anatase TiO₂:V,N (2 V replacing Ti, 2 N replacing O, 8-formula-unit cell) (lowest arrangement found, stress-free, space group P21) was studied in r2SCAN+rVV10 (remark: not checked against measurements), where its fractional contribution of oxygen to the conduction band edge equals 0.06.
Nb/N co-doped CaTiO₃ perovskite (1 Nb replacing Ti and 1 N replacing O per 8 f.u.) (lowest arrangement found, stress-free, space group P1) was studied in r2SCAN+rVV10 (remark: not checked against measurements), where its fractional contribution of oxygen to the conduction band edge equals 0.05.